{"formula": "hydrogenated amorphous silicon carbonitride (a-SiCN:H, 21 at.% H, Si46N32C26H28 cell)", "case": "one HCl molecule, at one cell's bottleneck, in a ring of 10 Si, 6 C and 4 N atoms, centred 1.77 Å from the nearest atom of the undisturbed glass, closest contact H to H 1.42 Å", "xc": "r2SCAN+rVV10", "remark": "not checked against measurements; the glass is a bond-switching model; for the intact gas, which may also react with the glass; counted from a lower form of the glass", "barrier to diffusion (highest point of the easiest path through the glass, relative to the lowest site) [eV]": 1.48}
{"formula": "amorphous-phase ZnSnO3", "case": "one Ne atom, at one cell's bottleneck, in a ring of 2 Sn, 4 Zn and 6 O atoms, centred 1.44 Å from the nearest atom of the undisturbed glass, closest contact Ne to O 2.18 Å", "xc": "r2SCAN on r2SCAN+rVV10 geometries", "remark": "not checked against measurements; a learned potential made the glass; bonds of the glass change; the energy may include a settling of the glass", "barrier to diffusion (highest point of the easiest path through the glass, relative to the lowest site) [eV]": 2.31}